First-principles data

| compound | functional | remark | result |
|---|---|---|---|
| CaO (100) [Fm-3m]/GaSb (110) [F-43m] | r2SCAN+rVV10 | - | separation work 0.384 J/m²; closest atomic contact across the interface 1.95 Å; potential step due to the interface dipole -2.21 eV |
| Fm-3m Ag(100) on F-43m HfPdSn(110), fit 2 | r2SCAN+rVV10 with HSE06 band edges | this method failed a lab check: a barrier's change between two metals on one substrate | φBn 0.238 eV; φBp 0.343 eV |
| Cmcm BaZnOS(010) on F-43m AlP(100) | r2SCAN+rVV10 with HSE06 band edges | - | hole barrier from BaZnOS into AlP -1.59 eV; electron barrier from AlP into BaZnOS -0.479 eV |
| V3B4 (112) [Immm]/Bi2Se3 (0001) [R-3m] | r2SCAN+rVV10 | - | closest atomic contact across the interface 2.00 Å; potential step due to the interface dipole -0.161 eV |
| Cmcm La3TaO7(001) on Pm-3m LaAlO3(110) | r2SCAN+rVV10 with HSE06 band edges | - | hole barrier from La3TaO7 into LaAlO3 0.578 eV; electron barrier from LaAlO3 into La3TaO7 0.637 eV |
| junction between InAs and In0.625Al0.375P0.6875Sb0.3125, (110) orientation, at the in-plane lattice constant of InAs | HSE06 with spin–orbit coupling | - | electron barrier from InAs into In0.625Al0.375P0.6875Sb0.3125 0.712 eV; hole barrier from InAs into In0.625Al0.375P0.6875Sb0.3125 -0.129 eV; calculated energy gap of InAs 0.300 eV; calculated energy gap of In0.625Al0.375P0.6875Sb0.3125 0.883 eV |
| Be2C (111) [Fm-3m]/InP (111)B [F-43m] | r2SCAN+rVV10 with HSE06 band edges | - | hole barrier from Be2C into InP 0.448 eV; electron barrier from InP into Be2C 0.976 eV |
| ScAlN2 (110) [Pmc21] [wurtzite (10-10)]/SiC2N4 (110) [Pn-3m] | r2SCAN+rVV10 | - | separation work 0.853 J/m²; closest atomic contact across the interface 1.93 Å; potential step due to the interface dipole -0.967 eV |
| R-3m Bi(01-15) on R-3m B6P(10-11) | r2SCAN+rVV10 with HSE06 band edges | this method failed a lab check: a barrier's change between two metals on one substrate | φBn 1.72 eV; φBp 1.48 eV |
| FeSi (110) [P213]/ZrO2 (110) [Fm-3m] | r2SCAN+rVV10 | - | separation work 1.59 J/m²; closest atomic contact across the interface 1.69 Å; potential step due to the interface dipole 2.47 eV |
| Ca2SnO4 (101) [Pbam]/AlP (110) [F-43m] | r2SCAN+rVV10 with HSE06 band edges | - | hole barrier from Ca2SnO4 into AlP -1.79 eV; electron barrier from AlP into Ca2SnO4 0.416 eV |
| P-3m1 La2O3(0001) on R-3m CuAlO2(01-12) | r2SCAN+rVV10 with HSE06 band edges | - | hole barrier from La2O3 into CuAlO2 -1.07 eV; electron barrier from CuAlO2 into La2O3 0.704 eV |